First-principles data

compound; system; theory; remark; result
baddeleyite-type HfO2; complex of lithium at an interstitial site and lutetium substituting for hafnium (Li_i–Lu_Hf), charge +1, spin 1/2, about C1 symmetry, nucleus: O with 1 Li at 1.80 Å, 2 Hf at 2.05 to 2.16 Å and 1 Lu at 2.21 Å, 2.82 Å from the atom with the most spin; PBEsol on HSE06 geometries; -; "isotropic ¹⁷O hyperfine coupling a -7.38 MHz; axial ¹⁷O hyperfine coupling b (A∥ = a + 2b) -8.99 MHz; net spin on the atom (in its Voronoi cell) 0.056 electrons"
a shorted capacitor of monoclinic (P21/c) HfO2 (001) between Ta-ended TaN(111) electrodes; 8 cation planes thick, clamped to the polar phase's lattice, twofold axis a along the polar phase's long axis, rock-salt TaN strained to fit the film, abrupt single-domain model; PBEsol on r2SCAN+rVV10 geometries; the same calculation in HSE06 missed its lab check; "electron barrier (mean of both interfaces) 0.49 eV; hole barrier (mean of both interfaces) 3.56 eV"